{"formula": "MgRu2O6", "sg": "P42/mnm", "case": "(101) surface", "xc": "DFT-r2SCAN", "surface energy [J/m²]": 1.34}
{"formula": "rhombohedral In₃VO₆(112̄0)", "sg": "#148", "xc": "r²SCAN+U", "surface energy [J/m²]": 1.15}